Simulation summary

1. clean ruthenium (0001) surface, reaction Ru(C6H6)(chd) → C12H13Ru* + H* (by C-H scission; Ru(C6H6)(chd) = (benzene)(1,3-cyclohexadiene)ruthenium) at a full inhibitor layer of aniline (bound by aniline → C6H6N* + ½ H2; 1.9 per nm²), less one molecule per cell,, in-plane cell area 1.57 nm²: optB88-vdW//r2SCAN+rVV10 (remark: not checked against measurements; an unconfirmed saddle) energy of the transition state with respect to the separated reactants -1.91 eV, ETS − EIS, with the adsorbed state as initial state (IS) 0.41 eV, inhibitor-induced shift in transition-state energy (inhibited minus uninhibited surface, each at its best site) 0.55 eV
2. clean tungsten (110) surface, reaction MoO2(acac)2 → MoO2(acac)* + acac* (MoO2(acac)2 = bis(acetylacetonato)dioxomolybdenum), in-plane cell area 1.48 nm²: optB88-vdW//r2SCAN+rVV10 (remark: r2SCAN+rVV10 missed its lab check on barriers; a higher saddle may lie on the way; other bonds change too) energy of the transition state with respect to the separated reactants -4.80 eV
3. amorphous SiO2 with 4.1 OH per nm², reaction O-H* + AlMe2(OiPr) → O-AlMe2* + iPrOH (AlMe2(OiPr) = isopropoxodimethylaluminium) at a full inhibitor layer of acetic acid (bound by AcOH + OH* → C2H3O2* + H2O; 3.4 per nm²), 1.45 nm² cell: ωB97M-V//r2SCAN+rVV10 (remark: not checked against measurements; one patch of a glass that a learned potential made; the slab has a lower form) energy of the transition state with respect to the separated reactants -0.63 eV, ETS − EIS, with the adsorbed state as initial state (IS) 0.83 eV, reaction energy from the separated reactants to the adsorbed products -1.30 eV, ΔE_rxn (separated reactants → separated products) -0.73 eV
4. amorphous Si3N4 surface with 4.3 NH2 nm⁻² and 4.3 NH nm⁻², reaction Ru(tmm)(CO)3 → Ru(tmm)(CO)2* + CO (Ru(tmm)(CO)3 = tricarbonyl(trimethylenemethane)ruthenium) at a full inhibitor layer of acetic acid (bound by AcOH + NH2* → C2H3O2* + NH3; 4.3 per nm²), less one molecule per cell,, in-plane cell area 1.16 nm²: r2SCAN+rVV10 (remark: not checked against measurements; its edge-sharing tetrahedra may be unusually reactive; one patch of a glass that a learned potential made; the slab has a lower form) energy of the transition state with respect to the separated reactants 1.01 eV, ETS − EIS, with the adsorbed state as initial state (IS) 1.71 eV, inhibitor-induced shift in transition-state energy (inhibited minus uninhibited surface, each at its best site) 0.10 eV, reaction energy from the separated reactants to the adsorbed products 0.58 eV, ΔE_rxn (separated reactants → separated products) 0.76 eV
5. a-Al2O3 with an OH site density of 7.2 sites/nm², reaction O-H* + HfCl4 → O-HfCl3* + HCl at a full inhibitor layer of ethanol (bound by EtOH + OH* → C2H5O* + H2O; 5.4 per nm²), less one molecule per cell,, in-plane cell area 1.11 nm²: HSE06-D3(BJ)//r2SCAN+rVV10 (remark: not checked against measurements; one patch of a glass that a learned potential made; the slab has a lower form) energy of the transition state with respect to the separated reactants -0.64 eV, ETS − EIS, with the adsorbed state as initial state (IS) 0.92 eV, inhibitor-induced shift in transition-state energy (inhibited minus uninhibited surface, each at its best site) 1.24 eV, reaction energy from the separated reactants to the adsorbed products -0.69 eV, ΔE_rxn (separated reactants → separated products) -0.99 eV
6. amorphous HfO2 with 6.7 OH per nm², reaction O-H* + Hf(MeCp)2Me(OMe) → O-Hf(MeCp)2Me* + MeOH (Hf(MeCp)2Me(OMe) = methoxo(methyl)bis(methylcyclopentadienyl)hafnium) at a full inhibitor layer of bis(dimethylamino)dimethylsilane (bound by SiMe2(NMe2)2 + H* → SiC4H12N* + C2H7N; 1.7 per nm²), less one molecule per cell,, 1.19 nm² cell: ωB97M-V//r2SCAN+rVV10 (remark: not checked against measurements; one patch of a glass that a learned potential made) energy of the transition state with respect to the separated reactants -0.53 eV, ETS − EIS, with the adsorbed state as initial state (IS) 1.02 eV, inhibitor-induced shift in transition-state energy (inhibited minus uninhibited surface, each at its best site) 0.22 eV, ΔE_rxn (separated reactants → separated products) -0.39 eV
7. clean copper (111) surface, reaction HfCp(NMe2)3 → Hf(C5H5)(NMe2)2* + NMe2* (HfCp(NMe2)3 = (cyclopentadienyl)tris(dimethylamido)hafnium) at a full inhibitor layer of methanesulfonic acid (bound by MeSO3H → CH3SO3* + ½ H2; 5.4 per nm²), in-plane cell area 1.48 nm²: r2SCAN+rVV10 (remark: not checked against measurements; a lower path may exist; a surface atom is drawn up, over an unknown barrier; an inhibitor lifts off the surface, over an unknown barrier; an unconfirmed saddle; includes a rearrangement of the surface; the inhibitors move aside, over an unknown barrier; the reference layer relaxed to a lower form) energy of the transition state with respect to the separated reactants 1.00 eV, ETS − EIS, with the adsorbed state as initial state (IS) 1.74 eV, inhibitor-induced shift in transition-state energy (inhibited minus uninhibited surface, each at its best site) 1.77 eV
8. clean TiN(100) surface, reaction [C5H4N]* + Ru(dmbd)(CO)3 → [C5H4N]Ru(dmbd)(CO)2* + CO (Ru(dmbd)(CO)3 = tricarbonyl(2,3-dimethylbutadiene)ruthenium) at a full inhibitor layer of pyridine (bound by pyridine → C5H4N* + ½ H2; 4.5 per nm²), in-plane cell area 1.78 nm²: r2SCAN+rVV10 (remark: not checked against measurements; a structure isn't fully relaxed; from a constrained structure, not a true saddle) energy of the transition state with respect to the separated reactants 5.62 eV